Computed values

* the aqueous cleavage of the Si-O bond of Si(OSiH3)(OH)2-OSiH3 (a cluster model of SiO2) by H3PO4, 2 further explicit waters, etchant at 1 mol/L, associative path: LC-ωPBE-D3(BJ)/SMD//B3LYP-D4 (remark: this method missed its lab check) Gibbs energy barrier at 25 °C (largest rise from the reactants or any minimum reached first) 62.6 kJ/mol, log10 of the Eyring rate per bond in s⁻¹ (25 °C, 1 mol/L of etchant) 1.8
* the aqueous cleavage of the Si-N bond of Si(OH)3-N(CH3)SiH3 (a cluster model of SiCN) by H3PO4, 3 further explicit waters, etchant at 1 mol/L, associative path: ωB97M-V/C-PCM//B3LYP-D4 (remark: this method missed its lab check; ωB97M-V's Si-N barriers are far below those from measured etch rates) Gibbs energy barrier at 25 °C (largest rise from the reactants or any minimum reached first) 28.8 kJ/mol, log10 of the Eyring rate per bond in s⁻¹ (25 °C, 1 mol/L of etchant) 7.7